With r²SCAN, we obtain for ordered Cu₂Se₂.₅S₀.₅ (space group Pmmn) a net spin moment of 0.0 Bohr magnetons per atom.
With r²SCAN, we obtain for CaGe (space group Cmcm) a ΔEf of -0.8 eV/atom.
With PBEsol, we obtain for Zr₁₅WO₉N₁₆(011̄2) (space group R3) a surface energy γ of 1.9 J/m^2.
With r²SCAN, we obtain for Ni₁₃Fe₂O₁₆(241) (space group C2/m) a surface energy γ of 1.1 J/m^2.
Calculations on CaIn2I4 (space group Pnma) with r²SCAN yield a calculated density of 4.61 g/cc, an energy above the convex hull of competing phases of 13 meV/atom and a cohesive energy per atom of 2.80 eV/atom.
Calculations on Tl8Al4Si2Te3Se11 (space group P1) with r2SCAN+rVV10 yield a ΔEf of -0.6 eV/atom.
Calculations on S12A7 (space group I4̄) with r²SCAN yield a V/N of 16 Å³/atom.
With r²SCAN, we obtain for MgB₁₆N₁₆ (space group P6̄m2) a V/N of 20 Å³/atom.